First-principles data

| Compound | Case | Theory | Remark | F 1s binding energy (referenced to the vacuum level of the adsorbate-free surface, calibrated to one measured line) [eV] |
|---|---|---|---|---|
| dehydrated amorphous SiO2 with strained, exposed Si sites and 1.4 free OH/nm² | F atom (in BF2; bonded to B; one of 2 alike) of reacted BF3 (split into BF2 (on O) and F (on Si)), adsorbate coverage of 0.69 per nm² | HSE06 ΔSCF on r2SCAN+rVV10 geometries | its lab check passed, but had no case like this; one small patch, and a learned potential made the glass; the surface is metastable, as it has a lower form; other products may be lower | 693.41 |